DFT results

Within GGA-PBEsol, C3 Fe17 Sc2 [R-3m, rhombohedral] is found to have a calculated VBM–CBM gap of 0.00 eV.
Heusler Ni₂MnGe [Fm-3m, cubic] was studied in r²SCAN, where its mean atomic volume equals 12.0 Å³/atom.
VPtSe4 [P2/m] (at 6 GPa) was studied in GGA-PBEsol, where its magnetization M equals 0.21 μB/atom.
Al5 B1 Sb6 [P3m1, trigonal] was studied in MACE-MPA-0 (machine-learned potential), where its C44 equals 22.38 GPa, its Hill-averaged Poisson ratio equals 0.311, its empirical-model Hv equals 3.756 GPa, its polycrystalline longitudinal sound velocity equals 4.579 km s⁻¹, its transverse acoustic velocity vT in polycrystalline form equals 2.398 km s⁻¹ and its ΘD (elastic) equals 262.9 K.
Within PET-OMAD-S (machine-learned potential), Au1 Pt1 [Fd-3m, cubic] is found to have a mean atomic volume of 15.9 Å³/atom.
ordered Hf₀.₇₅Zr₀.₂₅O₂ [Amm2, orthorhombic] was studied in PET-OMAD-S (machine-learned potential), where its mean atomic volume equals 10.9 Å³/atom.
S [P3₂21, trigonal] was studied in r2SCAN+D3(BJ), where its calculated VBM–CBM gap equals 2.23 eV. Measurements on S (orthorhombic, Fddd) find a band gap of 2.6 eV.
Within GGA-PBEsol, Al1 As3 Ga2 [Imm2, orthorhombic] (biaxial ε∥ = +1.5%, (001) plane) (remark: without LO-TO splitting) is found to have a highest-frequency Γ mode without LO–TO splitting of 346 cm⁻¹.